Within SevenNet-0 (machine-learned potential), Fe3PdPtNi7 (Pmmm) is found to have a shear modulus (VRH average) of 60.26 GPa, an isotropic Young's modulus in the Voigt–Reuss–Hill (VRH) scheme of 161.7 GPa, a Hill-averaged Poisson ratio of 0.341, a longitudinal sound speed in the polycrystalline material of 4.918 km/s, a polycrystalline transverse sound velocity of 2.413 km/s and a θD from the mean sound velocity of 354.7 K. intermetallic Ir₅Pt₃ (I-4m2) was studied in MACE-MPA-0 (machine-learned potential), where its shear modulus (VRH average) equals 147.4 GPa, its isotropic Young's modulus in the Voigt–Reuss–Hill (VRH) scheme equals 387.6 GPa, its elastic stiffness c11 equals 509.3 GPa, its elastic stiffness c12 equals 268.5 GPa, its elastic stiffness c13 equals 267.0 GPa and its elastic stiffness c33 equals 508.0 GPa. Pb₂MgSi₂O₇ (P-42₁m) was studied in SevenNet-0 (machine-learned potential), where its shear modulus (VRH average) equals 30.54 GPa, its isotropic Young's modulus in the Voigt–Reuss–Hill (VRH) scheme equals 79.19 GPa, its elastic stiffness c11 equals 107.9 GPa, its elastic stiffness c12 equals 51.92 GPa, its elastic stiffness c13 equals 38.92 GPa and its elastic stiffness c33 equals 109.0 GPa. Cd₃SnSi₂O₈ (C2/m) was studied in SevenNet-l3i5 (machine-learned potential), where its shear modulus (VRH average) equals 13.34 GPa, its isotropic Young's modulus in the Voigt–Reuss–Hill (VRH) scheme equals 36.99 GPa, its Hill-averaged Poisson ratio equals 0.386, its longitudinal sound speed in the polycrystalline material equals 3.770 km/s, its polycrystalline transverse sound velocity equals 1.624 km/s and its θD from the mean sound velocity equals 221.5 K. NaLiInSbS₄ (P2/m) was studied in PET-OMAD-S (machine-learned potential), where its shear modulus (VRH average) equals 28.16 GPa, its isotropic Young's modulus in the Voigt–Reuss–Hill (VRH) scheme equals 70.56 GPa, its Hill-averaged Poisson ratio equals 0.253, its longitudinal sound speed in the polycrystalline material equals 4.591 km/s, its polycrystalline transverse sound velocity equals 2.641 km/s and its θD from the mean sound velocity equals 320.1 K. Within DFT-r2SCAN, chalcopyrite AuInTe₂ is found to have a shear modulus (VRH average) of 16.23 GPa, an isotropic Young's modulus in the Voigt–Reuss–Hill (VRH) scheme of 43.82 GPa, an elastic stiffness c11 of 61.80 GPa, an elastic stiffness c12 of 42.17 GPa, an elastic stiffness c13 of 42.54 GPa and an elastic stiffness c33 of 61.32 GPa. strontium zirconium gold antimonide (Sr₂ZrAu₃Sb₄) (P-4m2) was studied in MACE-MPA-0 (machine-learned potential), where its shear modulus (VRH average) equals 13.91 GPa, its isotropic Young's modulus in the Voigt–Reuss–Hill (VRH) scheme equals 38.84 GPa, its elastic stiffness c11 equals 75.45 GPa, its elastic stiffness c12 equals 50.55 GPa, its elastic stiffness c13 equals 54.38 GPa and its elastic stiffness c33 equals 94.49 GPa. Cd₂Hg₂SSe₃ (P3m1) was studied in PET-MAD-S 1.6 (machine-learned potential), where its shear modulus (VRH average) equals 15.57 GPa, its isotropic Young's modulus in the Voigt–Reuss–Hill (VRH) scheme equals 42.25 GPa, its elastic stiffness c11 equals 71.31 GPa, its elastic stiffness c12 equals 40.26 GPa, its elastic stiffness c13 equals 35.03 GPa and its elastic stiffness c33 equals 80.00 GPa. Within DFT-PBEsol, Hg2Zn5Se7 (I-4m2) is found to have a shear modulus (VRH average) of 23.17 GPa, an isotropic Young's modulus in the Voigt–Reuss–Hill (VRH) scheme of 61.67 GPa, an elastic stiffness c11 of 97.20 GPa, an elastic stiffness c12 of 31.97 GPa and an elastic stiffness c13 of 51.75 GPa. indium gallium selenide (In₅GaSe₈) (I-4) was studied in MACE-MPA-0 (machine-learned potential), where its shear modulus (VRH average) equals 10.11 GPa, its isotropic Young's modulus in the Voigt–Reuss–Hill (VRH) scheme equals 27.57 GPa, its elastic stiffness c11 equals 49.61 GPa, its elastic stiffness c12 equals 29.99 GPa, its elastic stiffness c13 equals 28.87 GPa and its elastic stiffness c33 equals 35.39 GPa. Within PET-OMAD-S (machine-learned potential), Al₇N₃As₃Sb (Imm2) is found to have a shear modulus (VRH average) of 45.76 GPa, an isotropic Young's modulus in the Voigt–Reuss–Hill (VRH) scheme of 119.5 GPa, a Hill-averaged Poisson ratio of 0.306, a longitudinal sound speed in the polycrystalline material of 6.379 km/s, a polycrystalline transverse sound velocity of 3.374 km/s and a θD from the mean sound velocity of 436.4 K. lutetium zirconium iron germanide (LuZrFeGe₂) (C2/m) was studied in MACE-MPA-0 (machine-learned potential), where its shear modulus (VRH average) equals 65.43 GPa, its isotropic Young's modulus in the Voigt–Reuss–Hill (VRH) scheme equals 166.0 GPa, its Hill-averaged Poisson ratio equals 0.268, its longitudinal sound speed in the polycrystalline material equals 4.884 km/s, its polycrystalline transverse sound velocity equals 2.748 km/s and its θD from the mean sound velocity equals 347.9 K. CdGa₂O₄ spinel (at 4 GPa) was studied in CHGNet 0.3.0 (machine-learned potential), where its shear modulus (VRH average) equals 34.47 GPa, its isotropic Young's modulus in the Voigt–Reuss–Hill (VRH) scheme equals 96.82 GPa, its elastic stiffness c11 equals 189.3 GPa, its elastic stiffness c12 equals 159.1 GPa, its elastic stiffness c44 equals 59.30 GPa and its Hill-averaged Poisson ratio equals 0.405. magnesium titanium oxide (Mg₂Ti₃O₈) (C2/m) was studied in DFT-PBEsol, where its shear modulus (VRH average) equals 48.76 GPa, its isotropic Young's modulus in the Voigt–Reuss–Hill (VRH) scheme equals 132.1 GPa, its Hill-averaged Poisson ratio equals 0.355, its longitudinal sound speed in the polycrystalline material equals 7.561 km/s and its polycrystalline transverse sound velocity equals 3.584 km/s. Within PET-MAD-S 1.6+D3(BJ) (machine-learned potential), cesium sodium gallium bromide (Cs₂NaGaBr₆) (Fm-3m) (same cell size and shape as Cs₂NaInBr₆) is found to have a shear modulus (VRH average) of 9.51 GPa, an isotropic Young's modulus in the Voigt–Reuss–Hill (VRH) scheme of 23.51 GPa, an elastic stiffness c11 of 28.11 GPa, an elastic stiffness c12 of 8.25 GPa, an elastic stiffness c44 of 9.24 GPa and a Hill-averaged Poisson ratio of 0.236. Within PET-OMAD-S (machine-learned potential), strontium cadmium indium germanide (SrCd₂InGe) (I4mm) is found to have a shear modulus (VRH average) of 23.87 GPa, an isotropic Young's modulus in the Voigt–Reuss–Hill (VRH) scheme of 61.36 GPa, an elastic stiffness c11 of 75.47 GPa, an elastic stiffness c12 of 27.45 GPa, an elastic stiffness c13 of 34.79 GPa and an elastic stiffness c33 of 86.52 GPa. Within SevenNet-0 (machine-learned potential), zinc titanium selenide (Zn₂TiSe₄) (I-42m) is found to have a shear modulus (VRH average) of 12.99 GPa, an isotropic Young's modulus in the Voigt–Reuss–Hill (VRH) scheme of 33.18 GPa, an elastic stiffness c11 of 33.78 GPa, an elastic stiffness c12 of 18.76 GPa, an elastic stiffness c13 of 19.68 GPa and an elastic stiffness c33 of 40.30 GPa. Within PET-OMat-S (machine-learned potential), zirconium titanium silicide (ZrTiSi) (I4/mmm) is found to have a shear modulus (VRH average) of 65.34 GPa, an isotropic Young's modulus in the Voigt–Reuss–Hill (VRH) scheme of 167.0 GPa, an elastic stiffness c11 of 174.0 GPa, an elastic stiffness c12 of 116.8 GPa, an elastic stiffness c13 of 74.35 GPa and an elastic stiffness c33 of 249.2 GPa. Within DFT-PBEsol, CsBiTe2 (R3m) is found to have a shear modulus (VRH average) of 13.74 GPa, an isotropic Young's modulus in the Voigt–Reuss–Hill (VRH) scheme of 35.22 GPa, an elastic stiffness c11 of 41.38 GPa, an elastic stiffness c12 of 17.52 GPa and an elastic stiffness c13 of 19.04 GPa. Within PET-OMat-S (machine-learned potential), LaY2Co4Ga2 (C2/m) is found to have a shear modulus (VRH average) of 33.87 GPa, an isotropic Young's modulus in the Voigt–Reuss–Hill (VRH) scheme of 90.53 GPa, a Hill-averaged Poisson ratio of 0.336, a longitudinal sound speed in the polycrystalline material of 4.434 km/s, a polycrystalline transverse sound velocity of 2.202 km/s and a θD from the mean sound velocity of 279.3 K. manganese silicide (Mn₃Si) (Pm-3n) was studied in PET-OMat-S (machine-learned potential), where its shear modulus (VRH average) equals 122.0 GPa, its isotropic Young's modulus in the Voigt–Reuss–Hill (VRH) scheme equals 303.8 GPa, its elastic stiffness c11 equals 374.3 GPa, its elastic stiffness c12 equals 111.1 GPa, its elastic stiffness c44 equals 115.9 GPa and its Hill-averaged Poisson ratio equals 0.245. Within DFT-PBEsol, Cs₂YbBrCl₃ (Cmme) is found to have a shear modulus (VRH average) of 8.69 GPa, an isotropic Young's modulus in the Voigt–Reuss–Hill (VRH) scheme of 22.72 GPa, a maximum phonon frequency at Γ (simulation cell) of 267.6 1/cm, an energy relative to the Immm ordering of -3.019 meV atom⁻¹, a Hill-averaged Poisson ratio of 0.306 and a longitudinal sound speed in the polycrystalline material of 2.734 km/s. Within PET-OMAD-S (machine-learned potential), Ba₄AlInSn₂Sb₂ (Pm) is found to have a shear modulus (VRH average) of 15.14 GPa, an isotropic Young's modulus in the Voigt–Reuss–Hill (VRH) scheme of 38.35 GPa, a Hill-averaged Poisson ratio of 0.266, a longitudinal sound speed in the polycrystalline material of 2.962 km/s, a polycrystalline transverse sound velocity of 1.672 km/s and a θD from the mean sound velocity of 167.8 K. Ca2Ag2ZnNi7 (Pm) was studied in MACE-MPA-0 (machine-learned potential), where its shear modulus (VRH average) equals 48.02 GPa, its isotropic Young's modulus in the Voigt–Reuss–Hill (VRH) scheme equals 123.6 GPa, its Hill-averaged Poisson ratio equals 0.287, its longitudinal sound speed in the polycrystalline material equals 4.691 km/s, its polycrystalline transverse sound velocity equals 2.564 km/s and its θD from the mean sound velocity equals 348.1 K. Ba2IrCuGa4 (Amm2) was studied in PET-MAD-S 1.6 (machine-learned potential), where its shear modulus (VRH average) equals 27.80 GPa, its isotropic Young's modulus in the Voigt–Reuss–Hill (VRH) scheme equals 71.93 GPa, its Hill-averaged Poisson ratio equals 0.294, its longitudinal sound speed in the polycrystalline material equals 3.614 km/s, its polycrystalline transverse sound velocity equals 1.953 km/s and its θD from the mean sound velocity equals 228.0 K. intermetallic Fe₅Ni₆Sn (C2/m) was studied in MACE-MPA-0 (machine-learned potential), where its shear modulus (VRH average) equals 69.46 GPa, its isotropic Young's modulus in the Voigt–Reuss–Hill (VRH) scheme equals 182.7 GPa, its Hill-averaged Poisson ratio equals 0.315, its longitudinal sound speed in the polycrystalline material equals 5.467 km/s, its polycrystalline transverse sound velocity equals 2.840 km/s and its θD from the mean sound velocity equals 412.7 K. Within DFT-PBEsol, InAl₄PAs₄ (Imm2) is found to have a shear modulus (VRH average) of 37.09 GPa, an isotropic Young's modulus in the Voigt–Reuss–Hill (VRH) scheme of 94.85 GPa, a Hill-averaged Poisson ratio of 0.279, a hardness (Vickers, empirical estimate) of 5.600 GPa and a longitudinal sound speed in the polycrystalline material of 5.543 km/s. Within PET-OMat-S (machine-learned potential), SnSi5Ge6 (C222) is found to have a shear modulus (VRH average) of 47.22 GPa, an isotropic Young's modulus in the Voigt–Reuss–Hill (VRH) scheme of 114.4 GPa, a Hill-averaged Poisson ratio of 0.212, a hardness (Vickers, empirical estimate) of 7.130 GPa, a longitudinal sound speed in the polycrystalline material of 5.568 km/s and a polycrystalline transverse sound velocity of 3.367 km/s. Within DFT-PBEsol, Au₃I₂ClBr₆ (C2/m) is found to have a shear modulus (VRH average) of 6.14 GPa, an isotropic Young's modulus in the Voigt–Reuss–Hill (VRH) scheme of 16.95 GPa, a Hill-averaged Poisson ratio of 0.381, a longitudinal sound speed in the polycrystalline material of 2.271 km/s, a polycrystalline transverse sound velocity of 0.996 km/s and a θD from the mean sound velocity of 107.3 K. intermetallic Ti₂Co₃Ag₂ (R3m) was studied in SevenNet-l3i5 (machine-learned potential), where its shear modulus (VRH average) equals 26.93 GPa, its isotropic Young's modulus in the Voigt–Reuss–Hill (VRH) scheme equals 74.75 GPa, its elastic stiffness c11 equals 149.3 GPa, its elastic stiffness c12 equals 81.93 GPa, its elastic stiffness c13 equals 85.34 GPa and its elastic stiffness c33 equals 211.6 GPa. Within SevenNet-l3i5 (machine-learned potential), Nb2Ti3Cu4 (P-3m1) is found to have a shear modulus (VRH average) of 27.36 GPa, an isotropic Young's modulus in the Voigt–Reuss–Hill (VRH) scheme of 77.37 GPa, an elastic stiffness c11 of 220.7 GPa, an elastic stiffness c12 of 132.1 GPa, an elastic stiffness c13 of 101.4 GPa and an elastic stiffness c33 of 241.3 GPa. rubidium niobium bromide (Rb₂NbBr₆) (C2/m) was studied in MACE-MPA-0 (machine-learned potential), where its shear modulus (VRH average) equals 3.01 GPa, its isotropic Young's modulus in the Voigt–Reuss–Hill (VRH) scheme equals 7.97 GPa, its Hill-averaged Poisson ratio equals 0.325, its longitudinal sound speed in the polycrystalline material equals 1.733 km/s, its polycrystalline transverse sound velocity equals 0.882 km/s and its θD from the mean sound velocity equals 89.56 K.